According to HSE06@PBE, MgZn5O6 [R3] has a calculated lowest direct bandgap of 2.855 eV. At the DFT (PBE) level, FePt2Ni [P4/mmm] (at 3 GPa) shows an ωp ∥ c of 5.688 eV, a direction-averaged ρλ of 8.281 10⁻¹⁶ Ω m², a ρ0λ within the basal plane of 7.960 10⁻¹⁶ Ω m² and a ρ0λ along c of 9.008 10⁻¹⁶ Ω m². At the vdW-DF2 level, rhombohedral ordered Mg0.6Zn0.4O [R-3m] shows a calculated lowest direct bandgap of 2.337 eV. According to PBE+D3(BJ), Ti2Pt2SSe7 [P3m1] (+3.6% shear strain between [1-100] and [11-20]) has a N(E) within ~0.4 eV of EF of 0.331 states/eV per atom, an E(ε) − E(0) of 3.806 meV atom⁻¹ and a shear stress of 1.666 GPa.